the reaction CH3CCHC* → CH2CCHC* + H* on Al/Cu-terminated θ-CuAl2(101) was studied in optB88-vdW//rev-vdW-DF2 (remark: not checked against measurements), where its Δ_rE for separately adsorbed species equals 0.72 eV.